Q: What does DFT-r2SCAN give for RhPt2Sn (space group P4/mmm) (+1.2% uniaxial strain along [110])?
A: The lowest optical-branch frequency at the BZ center (negative for an imaginary mode) is 96.28 cm⁻¹.

Q: What does GFN1-xTB (tight binding) give for Pd7Tl (space group I4/mmm)?
A: The lowest optical-branch frequency at the BZ center (negative for an imaginary mode) is 53.63 cm⁻¹.

Task: estimate the DFT-r2SCAN result for GaAlAsSb (space group Pmm2) (at 4.5 GPa) (remark: doubtful: the pseudopotential, basis or grid may have caused an error).
Answer: lowest optical-branch frequency at the BZ center (negative for an imaginary mode) 67.75 cm⁻¹

Task: estimate the SevenNet-0 (machine-learned potential) result for TiNbCoSi2 (space group I-4m2) (at 5 GPa).
Answer: lowest optical-branch frequency at the BZ center (negative for an imaginary mode) 30.02 cm⁻¹